Calculated properties

According to PET-OMat-S (machine-learned potential), the (100) facet of ordered GeS0.75Se1.25 (space group C2, no. 5) (15.3 Å film) has an E_surf of 0.29 J/m2.